ωB97M-V/SMD//B3LYP-D4 with no outer waters gives the aqueous species Cd(C₂H₇NO)₂(H₂O)₂²⁺ (distorted octahedral, singlet, ligand bound by 2 alcohol OH and 2 amine N, protonated at coordinated alcohol O ×2; ligand, in any protonation state: ethanolamine) an IAO charge on Cd of 1.53 e, a mean intrinsic atomic orbital charge per ethanolamine ligand of 0.18 e, an average H2O ligand charge (IAO) of 0.06 e and a most positive H atomic charge (IAO) of 0.431 e.